DFT results

Crystal; Symmetry; Method; Maximum atom-resolved spin moment [μ_B]
Fe3GaO6; R3; DFT (LDA); 3.630